DFT results

| compound | space group | system | method | remark | ionization potential [eV] |
|---|---|---|---|---|---|
| Sr2ScO3Cl | P4/nmm | (100) surface, 4.1 Å film | r2SCAN | - | 5.55 |
| ordered Mg0.5Cd0.5Te (010) | Cm | 11.4 Å thick layer | BLYP | - | 5.13 |
| ordered Hf0.4Zr0.6S1.4Se0.6 | - | two-dimensional structure | r2SCAN | - | 6.31 |
| CsS3 (010) | P-1 | 9.1 Å thick layer | HSE06 | - | 4.75 |
| ordered SnS1.5Se0.5 | - | Bi substitutional on Se (BiSe) in a sheet, 1 of 6 replaced | HISS | doubtful | 6.67 |
| monoclinic PbSeO4 (001) | - | 7.0 Å thick layer | PBEsol | - | 7.49 |
| TiP2O6F2 | P-3 | two-dimensional structure, 2 monolayers | HSE06+D3 | - | 9.65 |
| ordered Cd0.2Hg0.4Zn0.4S (11-20) | R3m | 6.0 Å thick layer | r2SCAN | - | 6.13 |
| UPO4Cl (001) | Cmcm | 7.0 Å thick layer | PBEsol+U | - | 6.55 |
| ordered Hg0.2Zn0.8Te (100) | I-4m2 | 8.7 Å thick layer | r2SCAN | - | 5.27 |
| Sr2AsI | - | thin (11-20)-oriented layer, around 9 Å in thickness, indices relative to the ordered structure's axes | HSE06 | - | 3.81 |
| SnN2 (001) | Pa-3 | 10.2 Å thick layer | r2SCAN | - | 4.24 |
| CsLiSnCl6 (11-20) | P312 | 13.0 Å thick layer | SCAN+rVV10 | - | 6.72 |
| BaAg2GeS4 | I222 | (010) surface, 10.3 Å film | r2SCAN | - | 5.38 |
| Fr2Tl3I5 (010) | C2/m | 10.1 Å thick layer | r2SCAN+D3(BJ)-ATM | - | 4.90 |
| In3Ga3SSe5 | - | two-dimensional structure | LDA | - | 5.88 |